Computed values

vacuum-separated Hf0.5Zr0.5O2 (011) slab containing 8 cation layers and constructed from the monoclinic structure (space group P21/c), cations ordered in alternating Hf and Zr planes, 1 HCl per surface, in-plane cell area 38 Å²
functional: LDA on r2SCAN+rVV10 geometries
remark: not checked against measurements; sensitive to the arrangement of H
magnitude of the difference between its faces' vacuum levels: 0.09 eV

slab model of the tetragonal HfO2 (001) surface (P42/nmc, free-standing, 6 cation layers), indices for (a, b, c) = (3.6, 3.6, 5.2) Å, 1 HCl(ads) per 25 Å² on each side
functional: r2SCAN on r2SCAN+rVV10 geometries
remark: not checked against measurements; the film left that phase as it relaxed, and what it became depends on the search; sensitive to the arrangement of H
magnitude of the difference between its faces' vacuum levels: 0.00 eV